Simulation summary

orthorhombic YFeO3 (space group Pnma) was studied in r²SCAN+U, an upper bound, where its polar well depth equals 0.0 meV per atom and its polarisation switching energy barrier E_b equals 0.0 meV per atom.
rhombohedral AgVO3 (space group R3c) was studied in r²SCAN, an upper bound, where its polar well depth equals 96.2 meV per atom.
Within r²SCAN+U, an upper bound, orthorhombic FeSbO3 (space group Cmc2_1) is found to have a polar well depth of 237.3 meV per atom and a polarisation switching energy barrier E_b of 237.3 meV per atom.
RbCu2I3 (space group Cmcm) was studied in r²SCAN+rVV10, an upper bound, where its polar well depth equals 0.0 meV per atom and its polarisation switching energy barrier E_b equals 0.0 meV per atom.
Within r²SCAN, an upper bound, monoclinic K4CuIn5Se10 (space group Cc) is found to have a polar well depth of 11.4 meV per atom and a polarisation switching energy barrier E_b of 11.4 meV per atom.
hexagonal NdN (space group P6_3mc) was studied in r²SCAN, an upper bound, where its polar well depth equals 3.7 meV per atom and its polarisation switching energy barrier E_b equals 3.7 meV per atom.